DFT-PBEsol gives a (100) slab of AsBGa2Sb2 in Imm2 (5.9 Å film) a surface energy of 0.58 J/m².
SevenNet-0 (machine-learned potential) gives a (110) slab of quaternary Heusler AlCoFeV in F-43m (6.0 Å film) a surface energy of 2.03 J/m².
DFT-PBE gives a (100) slab of Br4Cd3F2 in I4/mmm (16.2 Å film) a surface energy of 0.07 J/m².
DFT-PBE gives a (100) slab of potassium magnesium antimonide KMgSb in P4/nmm (14.5 Å film) a surface energy of 0.41 J/m².
SevenNet-l3i5 (machine-learned potential) predicts that a (11-20) slab of ordered MgS0.5Se0.5 in P3m1 (6.2 Å film) has a surface energy of 0.53 J/m².
SevenNet-l3i5 (machine-learned potential) gives a (010) slab of ordered Hf0.5Ti0.5O2 in P21/m (7.3 Å film) a surface energy of 0.59 J/m².
DFT-PBE gives the (101) surface of θ-Al2Cu in I4/mcm (5.6 Å film) (remark: doubtful: it includes the strain energy of another functional's geometry) a surface energy of 1.09 J/m².
DFT-PBEsol gives a (10-11) slab of corundum-type In2S3 (8.2 Å film) (remark: doubtful: it includes the strain energy of another functional's geometry) a surface energy of 0.19 J/m².
DFT (LDA) gives a (11-20) slab of ordered CdSe0.5Te0.5 in P3m1 (6.7 Å film) a surface energy of 0.38 J/m².
DFT (LDA) gives a (001) slab of β-Sn (11.1 Å film) (remark: doubtful: it includes the strain energy of another functional's geometry) a surface energy of 0.58 J/m². Experimentally, Sn (I41/amd) has a mean surface energy of 0.68 J/m² (at the melting point).
DFT-PBEsol predicts that the (010) surface of FeB-type TiSi in Pnma (3.6 Å film) has a surface energy of 2.19 J/m².
DFT (r2SCAN) predicts that a (001) slab of intermetallic WPt in Pmma (15.0 Å film) (remark: doubtful: it includes the strain energy of another functional's geometry) has a surface energy of 2.41 J/m².